r2SCAN+rVV10 predicts that a lone Sn atom on free-standing graphene with a 4-vacancy cluster comprising one C site and its three adjacent sites (remark: not checked against measurements; a lower path may be missing; leaving the opening costs more) has an out-of-plane migration barrier through the layer from the landing site of 1.64 eV.

RPBE on r2SCAN+rVV10 geometries predicts that an isolated Zn atom on unsupported graphene with a 21.8° tilt GB made up of five- and seven-membered rings (remark: not checked against measurements) has an out-of-plane migration barrier through the layer from the landing site of 7.16 eV.

RPBE on r2SCAN+rVV10 geometries gives lone Ru atom on a substrate-free h-BN monolayer having a single vacancy at an N site (remark: not checked against measurements; leaving the opening costs more) a permeation barrier through the sheet from the upper side, relative to the adsorption site where the atom lands of 4.09 eV and an energy barrier for penetration through the sheet from below, measured from the landing site of 4.09 eV.

rev-vdW-DF2 on r2SCAN+rVV10 geometries predicts that one Mo adatom on freestanding perfect 1H-WSe₂ monolayer with the in-plane lattice expanded by 6% biaxially (remark: not checked against measurements; may not be converged; a trap on the path costs more to leave; this method shows no barrier at that structure) has an out-of-plane migration barrier through the layer from the landing site of -0.05 eV.

HSE06+rVV10 on r2SCAN+rVV10 geometries predicts that single Au atom on free-standing ML 1H-MoSe₂ with one empty Se column (remark: not checked against measurements) has an out-of-plane migration barrier through the layer from the landing site of 2.22 eV.

r2SCAN+rVV10 gives lone Cu atom on a substrate-free pristine 1T-SnS₂ single layer (remark: not checked against measurements) an out-of-plane migration barrier through the layer from the landing site of 2.13 eV.

rev-vdW-DF2 on r2SCAN+rVV10 geometries gives single Ti atom on defective monolayer h-BN (divacancy, free-standing) (remark: not checked against measurements; leaving the opening costs more) an out-of-plane migration barrier through the layer from the landing site of 0.64 eV.

HSE06+rVV10 on r2SCAN+rVV10 geometries predicts that 1H-WS₂ monolayer, free-standing, with one top-side S point vacancy and one Y atom (remark: not checked against measurements) has a permeation barrier through the sheet from the upper side, relative to the adsorption site where the atom lands of 7.85 eV and an energy barrier for penetration through the sheet from below, measured from the landing site of 4.83 eV.

rev-vdW-DF2 on r2SCAN+rVV10 geometries predicts that one Ru atom on free-standing monolayer 1H-MoSe2 with one Se vacancy in the upper face (remark: not checked against measurements; from below, a trap on the path costs more to leave; assumes that the spin changes freely) has a permeation barrier through the sheet from the upper side, relative to the adsorption site where the atom lands of 2.61 eV and an energy barrier for penetration through the sheet from below, measured from the landing site of 0.35 eV.

rev-vdW-DF2 on r2SCAN+rVV10 geometries predicts that Bi adatom on free-standing N-doped monovacancy graphene, with the 3 atoms around the C vacancy replaced by N (remark: not checked against measurements; assumes that the spin changes freely) has an out-of-plane migration barrier through the layer from the landing site of 5.40 eV.

RPBE on r2SCAN+rVV10 geometries predicts that one K atom on free-standing single-layer 1T-PtSe₂ with one Pt atom removed (remark: not checked against measurements; the highest hop lies on one face, not in the crossing) has a permeation barrier through the sheet from the upper side, relative to the adsorption site where the atom lands of 1.30 eV and an energy barrier for penetration through the sheet from below, measured from the landing site of 1.43 eV.

r2SCAN+rVV10 gives lone Hf atom on a substrate-free pristine 1T-SnS₂ single layer (remark: not checked against measurements; a trap on the path costs more to leave; assumes that the spin changes freely) an out-of-plane migration barrier through the layer from the landing site of 1.44 eV.